r2SCAN meta-GGA predicts that PdMgSe2 (P42/mmc) has a total magnetic moment per atom of 0.00 μB per atom. r2SCAN meta-GGA predicts that Zn8PbGe3O16 (P2) has a total magnetic moment per atom of 0.00 μB per atom. r2SCAN meta-GGA gives Bi2Al2La8Ba2O3 (I4/mmm) a total magnetic moment per atom of 0.00 μB per atom. r²SCAN+rVV10 predicts that PtPdRb2S3 (Fmmm) has a total magnetic moment per atom of 0.00 μB per atom. r2SCAN meta-GGA gives LiB6N4 (P-3m1) (remark: the magnetic order is undecided) a total magnetic moment per atom of 0.03 μB per atom. r2SCAN meta-GGA gives RbMgAlP2 (P21/c) a total magnetic moment per atom of 0.00 μB per atom. r2SCAN meta-GGA predicts that VGaNa4N4 (I222) has a total magnetic moment per atom of 0.00 μB per atom. r²SCAN+U+rVV10 predicts that Cu5GaRuV6O23 (P21) has a total magnetic moment per atom of 0.00 μB per atom. r2SCAN meta-GGA predicts that La47MgNi15N (Cm) (remark: the magnetic order is undecided) has a total magnetic moment per atom of 0.01 μB per atom. r²SCAN+rVV10 gives N2O5S2F4 (P1) a total magnetic moment per atom of 0.00 μB per atom. r²SCAN+rVV10 gives Zn4Pt4Ba5K2C12 (P-3m1) a total magnetic moment per atom of 0.00 μB per atom. r2SCAN meta-GGA predicts that NiFe3 (P4/mmm) has a total magnetic moment per atom of 2.32 μB per atom.